## PdCO$_{3}$ in P2$_{1}$/m, No. 11
HSE06+D3 results
calculated E$_{g}$^SOC: 1.99 eV
energy relative to competing phases: 94 meV atom⁻¹

## Ba$_{3}$AgWO$_{6}$F(001) in P2$_{1}$, No. 4, alternative termination
DFT (r2SCAN) results
γ$_{surf}$: 0.5 J/m^2

## half-Heusler TiPtSn in F-43m
hybrid DFT (HSE06) results
calculated smallest direct gap: 2.18 eV
calculated E$_{g}$^SOC: 1.25 eV

## FeHfO3 in Pnma
r2SCAN+U results
ρ: 8.14 g/cc
energy relative to competing phases: 99 meV atom⁻¹

## Cu3Sb in P21/c
DFT (PBEsol) results
net spin moment: 0.0 Bohr magnetons per atom

## Mn$_{2}$SnO$_{6}$ in Pbcn, No. 60
hybrid DFT (HSE06) results
calculated smallest direct gap: 3.11 eV

## CsSc$_{4}$Se$_{4}$S$_{2}$ in P2/m, No. 10
DFT (r2SCAN) results
shear elastic modulus: 22 GPa
Young modulus: 56 GPa

## Ni$_{2}$Si$_{3}$ in P6$_{3}$/mmc, No. 194
DFT (r2SCAN) results
ρ: 5.22 g/cc
energy relative to competing phases: 14 meV atom⁻¹
cohesion energy: 5.04 eV/atom
DOS(E$_{F}$): 0.27 per eV per atom